DFT results

Within RPBE, Zn ad-cluster of 6 atoms on Ti(0001) (most stable configuration found, no reaction with the surface) (remark: the same calculation in r2SCAN+rVV10 missed its lab check; a larger cell may hold a lower, longer shape; the slab's magnetism may be an artefact) is found to have a binding energy per atom against isolated adatoms (positive if bound) of 0.06 eV, an energy to detach one atom as an isolated adatom of 0.15 eV, an energy per atom relative to the bulk metal of -0.50 eV, a binding energy per atom against free atoms (positive if bound) of 1.24 eV, an energy to split into adsorbed clusters of 4 and 2 atoms of 0.12 eV and an energy to split into adsorbed clusters of 3 and 3 atoms of 0.06 eV.